DFT results

We ran r2SCAN on InZn₃ScO₆ (R3m) (at 4 GPa) (remark: without LO-TO splitting) and found that its highest-frequency Γ mode without LO–TO splitting is 701 cm^-1.